Calculated properties

NbSn2 on Si(111)
functional: r2SCAN with HSE06 band edges
remark: this method failed its lab check
electron barrier: 0.54 eV
hole barrier: 0.58 eV

rhombohedral alumina (01-12)/trigonal silica (01-11)
functional: r2SCAN+rVV10
shortest distance across: 1.65 Å

a-Si₀.₈Sm₀.₂O₁.₉/4H-SiC
functional: r2SCAN with hybrid band edges
remark: a learned potential made the glass; 4f levels left out
hole barrier: 2.708 eV

aragonite-type neodymium orthoborate (101)/ferroelectric orthorhombic zirconia (100)
functional: r2SCAN+rVV10
work of separation: 1.53 J/m²
shortest distance across: 1.55 Å
interface dipole: -1.26 eV

dinickel silicide/InGaP₂ (001)
functional: r2SCAN
interface energy: 1.24 J/m²

Hg0.6875Zn0.3125S0.6875Te0.3125/ZnTe on ZnTe(001)
functional: HSE06 + spin-orbit coupling
electron barrier from the first layer into the second: 1.675 eV
hole barrier from the first layer into the second: -0.092 eV
calculated first layer's gap: 0.406 eV
calculated second layer's gap: 1.989 eV

ruthenium dioxide (110)–1L-arsenene interface
functional: r2SCAN+rVV10 with HSE06 band edges
remark: this method failed a lab check: a barrier's change between two contacts, against spectra
electron barrier: 0.475 eV
hole barrier: 1.63 eV

orthorhombic Sr₂PdO₃ (001)/rhombohedral RbHoSe₂ (0001)
functional: r2SCAN+rVV10
work of separation: 0.31 J/m²
shortest distance across: 2.87 Å
interface dipole: 0.95 eV

C49 zirconium disilicide (010)/orthorhombic lead zirconate (001)
functional: r2SCAN+rVV10
remark: this method failed a lab check: work of separation
work of separation: 1.73 J/m²

C-for-Ge or C-for-Si substitution at the heterointerface of SiO₂ on (001)-oriented Si₀.₇₅Ge₀.₂₅, 1.66×10¹⁴ per cm²
functional: r2SCAN
remark: energies inside the oxide are probably several eV too high; an idealized interface; this method failed its lab check
energy relative to the main interface site (in place of Ge, in the interior of Si0.75Ge0.25): 0.95 eV
energy relative to the main interface site (in place of Si, in the interior of Si0.75Ge0.25): 0.99 eV
energy relative to the main interface site (in place of Ge, in the sixth atomic layer of Si0.75Ge0.25): 0.95 eV
energy relative to the main interface site (in place of Ge, in the third atomic layer of Si0.75Ge0.25): 0.85 eV
energy relative to the main interface site (in place of Ge, in the second atomic layer of Si0.75Ge0.25): 0.24 eV
energy relative to the main interface site (in place of Si, in the second atomic layer of Si0.75Ge0.25): 0.00 eV

ScGa/AlGaAs₂ (110)
functional: r2SCAN
interface energy: 0.01 J/m²

tetragonal cadmium tin arsenide (110)/tetragonal AlInAs₂ (112) [zincblende (110)] heterojunction, fit 2
functional: HSE06
remark: not checked against measurements
valence offset (film less substrate): 0.26 eV
conduction offset (film less substrate): -0.97 eV